First-principles data

DFT-r2SCAN run on YSe (space group P-6m2) finished: E_form = -1.97 eV per atom
DFT-r2SCAN run on RuYP (space group No. 194) finished: E_form = -1.05 eV per atom
DFT-HSE06 run on GaCdSbSe (space group No. 160) finished: calculated min. direct gap = 0.97 eV
r²SCAN+rVV10 run on GaLuH (space group No. 63) finished: E_form = -0.69 eV per atom